Calculated properties

- gas-phase ion-pair formation e⁻ + TiCl3(hfac) → TiCl2(hfac)⁺ + Cl⁻ + e⁻, hfac: hexafluoroacetylacetonato: PBE0-D3(BJ)//ωB97X-D3(BJ) (remark: not checked against measurements) thermochemical onset at 0 K 7.29 eV
- the gas-phase dissociative ionization e⁻ + PCl2(NEt2) → PCl(NEt2)⁺ + Cl + 2 e⁻: CCSD(T)//ωB97X-D3(BJ) (remark: not checked against measurements) thermochemical onset at 0 K 9.85 eV
- the gas-phase ion-pair formation e⁻ + BMe2(OPh) → BMe(OPh)⁺ + CH3⁻ + e⁻: r²SCAN-D4//ωB97X-D3(BJ) (remark: not checked against measurements) thermochemical onset at 0 K 10.07 eV
- the gas-phase dissociative ionization e⁻ + Co(vtms)(CO)(NO) → Co(vtms)(NO) + CO⁺ + 2 e⁻, vtms: vinyltrimethylsilane: r²SCAN-D4//ωB97X-D3(BJ) (remark: not checked against measurements) thermochemical onset at 0 K 15.84 eV
- gas-phase dissociative ionization e⁻ + Pt(CO)3(PMe3) → Pt(CO)2(PMe3) + CO⁺ + 2 e⁻: B2GP-PLYP-D3(BJ)//ωB97X-D3(BJ) (remark: not checked against measurements) thermochemical onset at 0 K 14.91 eV
- gas-phase dissociative electron attachment e⁻ + Y(NEtMe)2(OH) → Y(NEtMe)2 + OH⁻: B2GP-PLYP-D3(BJ)//ωB97X-D3(BJ) (remark: not checked against measurements) thermochemical onset at 0 K 3.68 eV
- gas-phase ion-pair formation e⁻ + AsMe2(SiMe3) → AsMe(SiMe3)⁺ (rearranged) + CH3⁻ + e⁻: r²SCAN-D4//ωB97X-D3(BJ) (remark: not checked against measurements) thermochemical onset at 0 K 9.78 eV
- the gas-phase dissociative electron attachment e⁻ + Ni(allyl)(hfac) → Ni(hfac)⁻ + allyl, hfac: hexafluoroacetylacetonato: ωB97M-V//ωB97X-D3(BJ) (remark: not checked against measurements; the double hybrid and the other functionals disagree; a ground state's spin is unsure) thermochemical onset at 0 K 0.99 eV
- EI channel yielding rearranged C5HF6O2⁺ and neutral BCl2 from gas-phase BCl2(C5HF6O2), with 2 electrons outgoing, hfac: hexafluoroacetylacetonato: B2GP-PLYP-D3(BJ)//ωB97X-D3(BJ) (remark: not checked against measurements) thermochemical onset at 0 K 15.54 eV
- the gas-phase ion-pair formation e⁻ + Y(NH2)(OEt)2 → Y(OEt)2⁺ + NH2⁻ + e⁻: B2GP-PLYP-D3(BJ)//ωB97X-D3(BJ) (remark: not checked against measurements) thermochemical onset at 0 K 8.71 eV
- gas-phase dissociative ionization e⁻ + SiEt(OMe)3 → SiEt(OMe)2⁺ + OCH3 + 2 e⁻: CCSD(T)//ωB97X-D3(BJ) (remark: not checked against measurements) thermochemical onset at 0 K 11.18 eV
- gas-phase dissociative ionization e⁻ + Ti(C5Me5)H3 → TiH3 + C5Me5⁺ + 2 e⁻: PBE0-D3(BJ)//ωB97X-D3(BJ) (remark: not checked against measurements) thermochemical onset at 0 K 10.53 eV
- gas-phase DI process e⁻ + Cr(CO)5(NH3) → 2e⁻ + Cr(CO)4(NH3)⁺ + CO: ωB97M-V//ωB97X-D3(BJ) (remark: not checked against measurements; far from the other functionals; the double hybrid and the other functionals disagree; a ground state's spin is unsure) thermochemical onset at 0 K 7.80 eV
- the gas-phase dissociative electron attachment e⁻ + Y(NH2)(NMe2)2 → Y(NH2)(NMe2) + NMe2⁻: B2GP-PLYP-D3(BJ)//ωB97X-D3(BJ) (remark: not checked against measurements) thermochemical onset at 0 K 3.14 eV
- gas-phase dissociative electron attachment e⁻ + Mn(OH)(hfac) → Mn(hfac)⁻ + OH, hfac: hexafluoroacetylacetonato: B2GP-PLYP-D3(BJ)//ωB97X-D3(BJ) (remark: not checked against measurements) thermochemical onset at 0 K 2.53 eV
- gas-phase dissociative electron attachment e⁻ + Mg(NH2)(NHtBu) → Mg(NH2)⁻ + NHtBu: PBE0-D3(BJ)//ωB97X-D3(BJ) (remark: not checked against measurements) thermochemical onset at 0 K 2.13 eV